Simulation summary

According to r²SCAN+rVV10//rev-vdW-DF2, HCOOH(ads) → COOH(ads) + H(ads) on Mo(110) at a F precoverage of 10.7 nm⁻² (simulation cell of 1.12 nm² in the surface plane) (remark: not checked against measurements; the layer rearranges into a higher form than its reference, and a lower one may exist; the layer has a lower arrangement that the search missed) has a reaction energy (each species adsorbed separately) of -0.55 eV.

According to optB88-vdW//rev-vdW-DF2, Mo(NH3)F* → Mo(NH2)F* + H* on the Mo/N-terminated β-Mo2N(001) surface (remark: this method puts whole depositions too far uphill) has a reaction energy (each species adsorbed separately) of -1.17 eV.

At the rev-vdW-DF2//r²SCAN+rVV10 level, the reaction AlMe2(OiPr) → AlMe(OiPr)* + Me* (dissociative adsorption) on bare Ru(0001) (1.01 nm² cell) (remark: not checked against measurements) shows a reaction energy (from the separated reactants to the product) of -2.41 eV and a reaction energy (from the separated reactants to the product, at the best site found) of -2.72 eV.

At the optB88-vdW//rev-vdW-DF2 level, the reaction CNH* → NH* + C* on Si-terminated PtSi(011) (axes b < a < c) (remark: not checked against measurements; the surface itself rearranges) shows a reaction energy (each species adsorbed separately) of 0.90 eV.

At the rev-vdW-DF2//r²SCAN+rVV10 level, the etch step (*Si)2(*SiCl)GeCl + Cl(g) → Ge-Cl-Si, with the radical bridging the two atoms whose bond has parted (Cl• breaking the Ge-Si dimer bond, from the Ge side; Ge in place of the reacting Si atom) on silicon (100)-(2×1) with a single chlorine on each dimer atom (lateral cell area of 1.18 nm²) (remark: not checked against measurements; its electronic state is in doubt; other bonds change too; without the halogen atom's spin-orbit coupling) shows a reaction energy (from the separated reactants to the product) of -1.51 eV.

At the RPBE//rev-vdW-DF2 level, the reaction SiBr4* → SiBr3* + Br* on Si-terminated C49-TiSi2(021) (axes a < c < b) (remark: not checked against measurements) shows a reaction energy (each species adsorbed separately) of -0.78 eV.

According to r²SCAN+rVV10//rev-vdW-DF2, the RuCl(CO)3_ads → Ru(CO)3_ads + Cl_ads step on the Ru/Si-terminated surface of CsCl-type RuSi(110) (remark: this method puts whole depositions too far uphill) has a reaction energy (each species adsorbed separately) of 0.10 eV.

According to r²SCAN+rVV10//rev-vdW-DF2, Al(N(CH3)2)2* dissociation to Al(N(CH3)2)* + N(CH3)2* on the mixed Al/Sc termination of Al3Sc(111) (remark: this method puts whole depositions too far uphill) has a reaction energy (each species adsorbed separately) of 0.32 eV.

At the RPBE//rev-vdW-DF2 level, cyclo[C(CF3)CHC(CF3)OSiHO]* + * → cyclo[C(CF3)CHC(CF3)OSiO]* + H* over Ir(211) (remark: not checked against measurements) shows a reaction energy (each species adsorbed separately) of -0.60 eV.

At the HSE06-D3(BJ)//r²SCAN+rVV10 with a ωB97M-V cluster correction level, the reaction GeH3* + H* → GeH2* + H2(g) (elimination from an adsorbed fragment; the group's H leaves with the other site's H) at neighbouring atoms of two dimers in one row (Ge-GeH3 and Ge-H) on H-terminated Ge(001)-(2×1) except at the reaction site (2.56 nm² slab cell) (remark: not checked against measurements) shows a reaction energy (to the separated products) of 1.06 eV and a reaction energy (to the adsorbed products, before desorption) of 2.29 eV.

At the RPBE//rev-vdW-DF2 level, CH2NH(a) → CH2(a) + NH(a), TiN(100), N/Ti termination (remark: not checked against measurements) shows a reaction energy (each species adsorbed separately) of 1.21 eV.

At the r²SCAN+rVV10 level, the reaction O-H* + Ru(EtCp)(NC4H4) → O-Ru(NC4H4)* + EtCpH (Ru(EtCp)(NC4H4) = (ethylcyclopentadienyl)(pyrrolyl)ruthenium) on hydroxylated (-111) surface of monoclinic ZrO2, with 4.5 bridging OH groups per nm² (lateral cell area: 1.33 nm²) (remark: not checked against measurements) shows a reaction energy (from the separated reactants to the adsorbed products) of 0.08 eV, a reaction energy (from the separated reactants to the separated products) of 1.75 eV, a reaction energy (from the separated reactants to the separated products, with the surface annealed) of 1.10 eV and a desorption energy of the gaseous product of 1.67 eV.

According to optB88-vdW//r²SCAN+rVV10, the reaction OH* + BuSH → SBu* + H2O (BuSH = butanethiol) on α-cristobalite SiO2(101) with 4.9 Q³ silanols per nm² (lateral cell area: 1.63 nm²) (remark: not checked against measurements) has a reaction energy (from the separated reactants to the separated products) of 0.15 eV.

At the optB88-vdW//rev-vdW-DF2 level, surface decomposition of SiHCl* to SiH* + Cl* on the Si termination of tetragonal-phase WSi2(112) (remark: not checked against measurements) shows a reaction energy (each species adsorbed separately) of -0.31 eV.

According to RPBE//rev-vdW-DF2, the reaction Al(N(CH3)2)3F* → Al(N(CH3)2)2F* + N(CH3)2* on Al-terminated Al3Ti(110) (remark: this method puts whole depositions too far uphill) has a reaction energy (each species adsorbed separately) of -1.09 eV.

At the rev-vdW-DF2 level, CHOH* dissociation to COH* + H* on the CoSi(100) surface exposing both Co and Si (remark: not checked against measurements) shows a reaction energy (each species adsorbed separately) of 0.52 eV.

At the rev-vdW-DF2 level, the reaction CCCC* → CCC* + C* on Al-terminated θ-CuAl2(001) (remark: not checked against measurements; the surface itself rearranges) shows a reaction energy (each species adsorbed separately) of 0.20 eV.

At the optB88-vdW//r²SCAN+rVV10 level, the reaction Hacac → acac* + H* (by O-H scission; Hacac = acetylacetone (enol)) on non-crystalline RuO2 skin on Ru(0001) carrying 3.8 OH groups per nm² (native oxide of ruthenium, modelled) (lateral cell area: 1.57 nm²) (remark: not checked against measurements; its electronic state is in doubt; one patch of a glass that a learned potential made) shows a reaction energy (from the separated reactants to the adsorbed products) of -1.17 eV.

At the RPBE//r²SCAN+rVV10 level, the reaction RuO4 → RuO3* + O* (dissociative adsorption) on clean W(110) (1.13 nm² slab cell) (remark: not checked against measurements; other bonds change too) shows a reaction energy (from the separated reactants to the product) of -6.97 eV.

At the optB88-vdW//rev-vdW-DF2 level, the reaction Ta((CH3)3CN)(N(CH3)2)* → Ta((CH3)3CN)* + N(CH3)2* on N-terminated ε-TaN(10-11) (remark: this method puts whole depositions too far uphill) shows a reaction energy (each species adsorbed separately) of 0.39 eV.

According to rev-vdW-DF2//r²SCAN+rVV10, the reaction Hf(NMe2)4 → HfC8H24N4(H)* (in which the surface's O-H bond parts, with what it took from the surface in brackets; Hf(NMe2)4 = tetrakis(dimethylamido)hafnium) at a full inhibitor layer of trimethoxy(phenyl)silane (bound by SiPh(OMe)3 + H* → SiC8H11O2* + CH4O; 2.5 per nm²), less one molecule per cell, on amorphous HfO2 with 6.7×10¹⁴ OH/cm² (lateral cell area: 1.19 nm²) (remark: not checked against measurements; a product has no bond to the surface, and might desorb; one patch of a glass that a learned potential made; the reference layer relaxed to a lower form) has a reaction energy (from the separated reactants to the adsorbed products) of -0.36 eV.

According to PBE0-D3(BJ) on r²SCAN+rVV10 geometries, the reaction Si-Si + H2O → Si-OH + H-Si of one molecule with one Si-Si bond in hydrogenated amorphous silicon, with 10% H (modelled as H12Si108) (at one 2.37 Å bond picked as typical, with the attacked Si bonded to 4 Si, and the leaving Si to 4 Si at angles of 90°, 96° and 116° to the bond) (remark: the same calculation in r2SCAN+rVV10 missed its lab check on reaction energies; a learned potential made the glass; some cells of the glass have a lower form) has a reaction energy (from the free gas and the empty glass, negative if favourable) of 0.08 eV.

At the optB88-vdW//r²SCAN+rVV10 level, the reaction O-[C4H12NSi]* + WF6 → O-WF5* + [C4H12NSi]F at a full inhibitor layer of bis(dimethylamino)dimethylsilane (bound by SiMe2(NMe2)2 + H* → SiC4H12N* + C2H7N; 1.8 per nm²), less one molecule per cell, on amorphous Al2O3 with 7.2 OH per nm² (1.11 nm² cell) (remark: not checked against measurements; one patch of a glass that a learned potential made; other bonds change too; the slab has a lower form) shows a reaction energy (from the separated reactants to the adsorbed products) of -1.34 eV and a reaction energy (from the separated reactants to the separated products) of -0.50 eV.

At the optB88-vdW//rev-vdW-DF2 level, the reaction TaBr5* + AlI3* → AlBrI3* + TaBr4* on Al-terminated Al3Ta(110) (remark: this method puts whole depositions too far uphill; a bond is so stretched that an adsorbate may be little more than its pieces) shows a reaction energy (each species adsorbed separately) of -0.55 eV.